compound & case & method & remark & result \\
\hline
Si(001)–SiO$_{2}$ interface model 3 & Si atom (bonded to 4 Si at 2.45 to 2.50 Å; 1.7 Å from the defect's centre; 3.4 Å into the Si from the interface) at a Si vacancy with added H (charge -1; 3.0 Å into the Si from the interface) in a stack & HSE06 ΔSCF & atoms' shifts narrowly missed their lab check; one small model of the interface; atoms move off their sites; the frozen core made Si's shifts 12% too large in test molecules & defect-induced shift in the Si 2p binding energy of the same atom -0.20 eV \\
SiO2 on the polar faces of 4H-SiC & Si atom (bonded to 2 O at 1.59 to 1.92 Å and 2 C at 1.86 to 1.87 Å; 1.9 Å from the defect's centre; 0.6 Å into the 4H-SiC from the interface at the Si face (0001) of 4H-SiC) at a C vacancy (charge +2; 1.3 Å into the 4H-SiC from the interface at the Si face (0001) of 4H-SiC) in a stack & r2SCAN ΔSCF on HSE06 geometries & atoms' shifts narrowly missed their lab check; one small model of the interface; atoms move off their sites; the frozen core made Si's shifts 12% too large in test molecules & Si 2p binding energy shift with respect to the average in the interior of defect-free 4H-SiC 2.66 eV \\